When a neutral missing Si atom (VSi) in β-cristobalite O2Si (space group I-42d) (+1% biaxial strain in the (001) plane, 24-atom supercell) is calculated with PBE, the avg. 1NN radial relaxation around the defect (+ outward, − inward) is 0.116 angstrom and the largest atomic shift in the host crystal is 0.207 angstrom.
When AsGeMgP (space group R3m) is calculated with PET-OMat-S (machine-learned potential), the volume per atom is 24.5 A^3/atom.
When a substitutional zinc impurity at the boron site in MgRbBO₃ (space group P6₃/mmc) (1/6 substitution) is calculated with PBEsol+D3 (remark: doubtful: it includes the strain energy of another functional's geometry), the ΔE_sub is 5.16 eV.
We ran PBE on a (11-20)-oriented anti-CdI2-type OTi2 surface (film 4.4 angstroms in thickness) and found that its density of electronic states g(E) within roughly 0.2 eV on either side of the Fermi level is 0.968 states/eV per atom.
We ran PBEsol on the (101) surface of khatyrkite (Al2Cu) (film 7.5 angstroms in thickness) and found that its density of electronic states g(E) within roughly 0.2 eV on either side of the Fermi level is 0.366 states/eV per atom.
We ran optB88-vdW on GeS2Sb2Te2 (space group R3m) and found that its lowest q = 0 optical phonon frequency ν_opt (minus sign if imaginary) is 40.16 1/cm.
We ran PBEsol on the (0001) surface of ilmenite-type ZnTiO3 (space group R-3) (4.6 Å film) and found that its γ_surf is 0.67 J/m².
When a (001)-oriented FeB-type HfSi surface (film 12.9 angstroms in thickness) is calculated with PBEsol (remark: doubtful: it includes the strain energy of another functional's geometry), the γ_surf is 2.58 J/m².